DFT results

[PET-OMat-S (machine-learned potential)] Pb4GeSe3Te2 [R3m]: heat of formation = -0.40 eV/atom
[r²SCAN+rVV10] Sn2Pt2S4Te3Se [Cm] (remark: doubtful: it includes the strain energy of another functional's geometry): heat of formation = -0.45 eV/atom
[LAK] RhZnCu4 [F-43m]: heat of formation = 0.01 eV/atom
[vdW-DF3-opt2] SnZn3SSe3 [Pmm2]: heat of formation = -0.53 eV/atom
[PET-OMat-S (machine-learned potential)] BiGa2Al3As6 [P3m1]: heat of formation = -0.27 eV/atom
[HSE] LuZrZn6 [P-6m2] (remark: doubtful: it includes the strain energy of another functional's geometry): heat of formation = -0.27 eV/atom
[GGA-PBEsol] AlB2-type ScZn2: heat of formation = -0.38 eV/atom
[mBEEF] Rb2AgAuS2 [P-6m2]: heat of formation = -0.74 eV/atom
[HSE] In3AlP2Sb2 [Pm]: heat of formation = -0.29 eV/atom
[RPA@r²SCAN] CsNaS [P-6m2]: heat of formation = -1.28 eV/atom
[revTPSS] LaMg6Al2 [P4/mmm]: heat of formation = -0.13 eV/atom
[TM] Sc6P3TeSe2 [C2/m]: heat of formation = -1.61 eV/atom